| Crystal | Space group | Case | Functional | Remark | Result |
|---|---|---|---|---|---|
| β-Ga2O3:Tl (C2/m) with [Tl] = 1.6×10²¹ cm⁻³ (4.17% of the Ga sites) | - | dopants: neutral and periodic, site neighbors: 6 O, lattice: undoped r2SCAN, site symmetry: m, SOC: off | HSE06 on r2SCAN geometries | not checked against measurements | shift of the valence band edge on doping (aligned at the host's cores) 0.006 eV; spectral weight kept by the valence band edge 76 %; share of the valence band edge on Tl 3.5 %; shift of the conduction band edge on doping (aligned at the host's cores) -0.157 eV; spectral weight kept by the conduction band edge 96 %; share of the conduction band edge on Tl 9.9 % |
| GaN (P63mc) with Zn on 6.25% of the Ga sites (2.7×10²¹ cm⁻³) | - | periodic array of neutral dopants, at the undoped r2SCAN lattice, no spin-orbit coupling | r²SCAN | not checked against measurements | shift of the valence band edge on doping (aligned at the host's cores) 0.261 eV; spectral weight kept by the valence band edge 67 %; share of the valence band edge on Zn 9.9 %; spin splitting of the valence band edge (minority minus majority) 0.152 eV; shift of the conduction band edge on doping (aligned at the host's cores) 0.118 eV; spectral weight kept by the conduction band edge 99 % |
| a-Si2N2O surface (1.7 NH2 nm⁻², 3.4 OH nm⁻², 3.4 NH nm⁻²) | - | band of the O-H stretch of OH bonded to Si (the lower in wavenumber of 2 such; one mode per cell), cell area 1.2 nm² | GGA-PBEsol | not checked against measurements; one small patch, and a learned potential made the glass; rough, from few k-points | infrared intensity (per cell, summed over both in-plane directions) 590 km/mol |
| amorphous HfO2 with 6.7 OH per nm² | - | reaction O-H* + Hf(NMe2)4 → O-Hf(NMe2)3* + HNMe2 (Hf(NMe2)4 = tetrakis(dimethylamido)hafnium) at a full inhibitor layer of (diethylamino)trimethylsilane (bound by SiMe3(NEt2) + H* → SiC3H9* + C4H11N; 2.5 per nm²), 1.19 nm² cell | rev-vdW-DF2//r2SCAN+rVV10 | not checked against measurements; a surface atom is drawn up, over an unknown barrier; one patch of a glass that a learned potential made | reaction energy (from the separated reactants to the adsorbed products) -0.33 eV; reaction energy (from the separated reactants to the separated products) -0.05 eV |
| gas-phase ligand exchange MoHCp(CO)3 + AlH3 → MoH2(CO)3 + AlH2Cp | - | - | transition-state theory with Eckart tunneling on PW6B95-D3(BJ)//ωB97X-D3(BJ) | not checked against measurements; in ωB97M-V at 300 °C it's limited by the products' separation, so only an upper bound; a species has a lower, rearranged form | log10 of the rate constant in cm³ molecule⁻¹ s⁻¹ (100 °C, high-pressure limit) -39.6; log10 of the rate constant in cm³ molecule⁻¹ s⁻¹ (200 °C, high-pressure limit) -32.6; log10 of the rate constant in cm³ molecule⁻¹ s⁻¹ (300 °C, high-pressure limit) -28.1; log10 of the rate constant in cm³ molecule⁻¹ s⁻¹ (400 °C, high-pressure limit) -24.9 |
| TiO2/SnO2 superlattice (rutile phase, (100) stacking) | - | layer thicknesses of 1 and 3 cation planes, stress-free P2 structure | r2SCAN+rVV10 | not checked against measurements | share of O in the valence band edge 1; share of Sn in the conduction band edge 0.35; share of Ti in the conduction band edge 0.34; share of O in the conduction band edge 0.31 |
| wurtzite AlN alloyed with Y at 8.33% of the cation sites | - | (0001) film, +1% epitaxial strain, one Al44Y4N48 SQS supercell | GGA-PBEsol | not checked against measurements | static permittivity perpendicular to c (at fixed strain) 9.14; static permittivity along c (at fixed strain) 11.28 |
| α-quartz silica | - | interstitial lithium atom (Li_i) | HSE | a lower state may be missing; this method missed its lab check on levels | zero phonon line (hole capture at charge 0) 7.44 eV; relaxation energy (hole capture at charge 0) 3.18 eV; mean phonon energy (hole capture at charge 0) 70 meV; lower bound on the Huang Rhys factor (hole capture at charge 0) 45.5; classical barrier to nonradiative capture (hole capture at charge 0) 1.43 eV; emission peak if radiative (hole capture at charge 0) 4.26 eV |
| H-terminated Si(111) (one H per surface Si atom) | - | etch step (*Si)SiHCl2 → *SiH + SiCl2(g) (SiCl2 leaving), 1.15 nm² surface cell | HSE06-D3(BJ)//r2SCAN+rVV10 | not checked against measurements | reaction energy (to the adsorbed products, before desorption) 1.59 eV |
| ZrO2 | P42/nmc | Re on Zr's site | r²SCAN | - | Bader charge of the Re atom (defect charge +3) 3.14 e; Bader charge of the Re atom (defect charge +2) 2.86 e; Bader charge of the Re atom (defect charge +1) 2.57 e; Bader charge of the Re atom (defect charge 0) 2.21 e; Bader charge of the Re atom (defect charge -1) 1.78 e |
| WOCl adsorbed on the W(110) surface | - | - | detailed balance with unit sticking on RPBE//rev-vdW-DF2 | the same calculation in rev-vdW-DF2 missed its lab check on binding energies | log10 of the desorption rate constant in s⁻¹ (200 °C) -37.1; log10 of the desorption rate constant in s⁻¹ (300 °C) -27.4; log10 of the desorption rate constant in s⁻¹ (400 °C) -20.6 |
| a single Ti adatom on Ti(0001) | - | - | GGA-PBEsol | the same calculation in r2SCAN+rVV10 missed its lab check on barriers; the program warned about an electronic state | hopping diffusion barrier in the easiest direction 0.104 eV |
| one absorbed water molecule (undissociated or split into a hydroxyl pair) in an amorphous oxide with cation ratio In:Ga:Zn = 3:1:1 | - | at a site beside a void where it rests at charge 0 as two hydroxyls, with O bonded to Zn at 2.05 Å, In at 2.10 Å, In at 2.53 Å, and O bonded to In at 2.19 Å, In at 2.22 Å, In at 2.33 Å, Fermi level at the conduction band minimum, against water vapour | r²SCAN | a learned potential made the glass; not checked against measurements, and a related check on crystals missed; without dispersion; one site in one model | formation energy (charge 0) -0.99 eV |
| reaction 2 RhH(PF3)4(g) + 9 Al(CH3)3(g) + 7/2 H2(g) → Rh2Al9(s) + 8 PF3(g) + 18 CH3(g) + 9 CH4(g) | - | - | CCSD(T) with measured sublimation enthalpies and rev-vdW-DF2's formation energy of the solid | - | reaction enthalpy at 298 K 23.45 eV |
| a-InGaZnO4 (cooling rate 270 K/ps) | - | O atom (bonded to 1 In and 2 Ga; 2.75 Å from the defect) at an O vacancy (charge 0; the missing O was bonded to 2 In and 1 Zn; nearest metals Zn at 1.7 Å, In at 1.8 Å, In at 2.3 Å, Ga at 3.2 Å and Ga at 3.2 Å) | HSE06 on r2SCAN geometries | such values missed their lab check; a learned potential made the glass; the sign means little, as η is near 1 | quadrupole coupling C_Q of ¹⁷O 4.79 MHz |
| the gas-phase ion-pair formation e⁻ + ZnEtCl → ZnEt⁺ + Cl⁻ + e⁻ | - | - | PBE0-D3(BJ)//ωB97X-D3(BJ) | not checked against measurements | thermochemical threshold energy at 0 K 8.03 eV |